{"compound": "tetragonal La2Au2Zn", "space_group": "P4/mbm, No. 127", "method": "r2SCAN", "quadrupole asymmetry parameter for lanthanum": 0.07, "Au-site Vzz [×10²¹ V/m²]": 22.2, "quadrupole asymmetry parameter for gold": 0.17}
{"compound": "orthorhombic SrNb2O4", "space_group": "Pbcm, No. 57", "method": "HSE06 + spin-orbit coupling", "intrinsic S at 900 K [uV/K]": 157}